Compound; Symmetry; Theory; Maximum phonon frequency at Γ (simulation cell) [cm⁻¹]
Mg2CdZnO4; Pmm2; MACE-MPA-0 (machine-learned potential); 526.6